Calculated properties

compound & symmetry & system & functional & remark & result \\
\hline
InAlO3 & Pm-3m & on the lattice of LaAlO3 & WC & - & density of states within about 0.2 eV of the Fermi energy 0.346 states/eV per atom \\
MgFeO2 & I41/amd & - & r2SCAN & - & largest local magnetic moment (spin contribution) 3.582 μB \\
FrNa$_{2}$I$_{2}$Br & Cm, #8 & - & r2SCAN & without LO-TO splitting & highest-frequency Γ mode without LO–TO splitting 170 cm-1 \\
SnPb$_{6}$Si & P3m1, #156 & - & rSCAN & doubtful: it includes the strain energy of another functional's geometry & formation energy 0.27 eV atom⁻¹ \\
Cu$_{2}$CoBr$_{4}$ & I$\bar{4}$2m, #121 & - & SevenNet-0 (machine-learned potential) & - & elastic stiffness c44 13.54 GPa; Poisson's ratio (Hill) 0.339; isotropic aggregate V$_{P}$ 2.663 km/s; polycrystalline shear wave velocity 1.315 km/s; Debye temperature (elastic) 148.1 K \\
Sr$_{2}$FeO$_{2}$F$_{2}$ & I4/mmm, #139 & uniaxial [110] strain of -3.6%, laterally clamped & HSE06 & - & largest local magnetic moment (spin contribution) 3.543 μB; strain energy per atom 14.31 meV atom⁻¹; σ$_{uniaxial}$ (tensile > 0) -8.755 GPa \\
GaAl2P2As & P3m1 & - & r2SCAN & - & average volume per atom 21.2 A^3/atom \\
VCo3Si4 & R3 & - & PET-OMat-S (machine-learned potential) & - & Hill shear modulus 88.91 GPa; polycrystalline Young's modulus (Hill) 230.0 GPa; elastic stiffness c11 301.7 GPa; elastic stiffness c12 110.9 GPa; elastic stiffness c13 139.4 GPa; elastic stiffness c33 287.3 GPa \\
Cd$_{3}$In$_{2}$O$_{6}$ & R3m, #160 & using the Mg$_{3}$In$_{2}$O$_{6}$ cell parameters & PBEsol+D3 & doubtful: the gap is so narrow that the bands may be crossed or inverted & calculated band gap 0.10 eV \\
HfTi$_{5}$Mo$_{2}$Ga$_{4}$ & C2/m, #12 & +2.4% biaxial strain in (001), no Poisson relaxation & r2SCAN & without LO-TO splitting & highest-frequency Γ mode without LO–TO splitting 282 cm-1 \\
1T-SiTe$_{2}$ & P$\bar{3}$m1, #164 & biaxially strained by -1.2% in the (0001) plane & rVV10 & doubtful & density of states within about 0.2 eV of the Fermi energy 0.511 states/eV per atom; ⟨v$_{F}$⟩ 5.468 10⁵ m/s \\
TiCoSi & P6$_{3}$mc, #186 & - & PBEsol & - & lowest zone-centre optic mode frequency (negative when imaginary) 145.9 cm-1; phonon-limited basal-plane resistivity at room temperature 82.68 micro-ohm cm; e-ph resistivity at room temperature (I ∥ c) 86.38 micro-ohm cm; dimensionless electron–phonon coupling λ$_{el}$-ph 0.930; electron MFP at room temperature 2.010 nm \\